DFT results

According to RPBE-D3//r2SCAN+rVV10, WF6 adsorbed on Si-CH3-terminated a-SiO2 (4.1 Si-CH3 nm⁻²) (coverage 0.69 per nm², intact) (remark: not checked against measurements; one small patch, and a learned potential made the glass) has an adsorption energy (negative if bound) of -0.44 eV.

According to RPA+rSE@PBEsol//r2SCAN+rVV10, aniline adsorbed on Si(100)-(2×1), with one OH and one H on each dimer, and every OH on the same side of the row (coverage 0.85 per nm², intact) (remark: not checked against measurements) has an adsorption energy (negative if bound) of -0.78 eV.

According to RPBE-D3//r2SCAN+rVV10, a single nitrogen atom adsorbed on the clean α-Al2O3(0001) surface (coverage 0.73 per nm²) (remark: not checked against measurements) has an adsorption energy (negative if bound) of -1.19 eV and an adsorption energy relative to ½ N2 of 3.86 eV.

At the RPA+rSE@PBEsol//r2SCAN+rVV10 level, HF on the chlorinated monoclinic HfO2 (-111) surface (Cl: 2.3 terminal, 6.9 bridging per nm²) (coverage 0.76 per nm², intact) (remark: not checked against measurements; at best metastable, as a reacted form is lower in r2SCAN+rVV10) shows an adsorption energy (negative if bound) of -0.36 eV.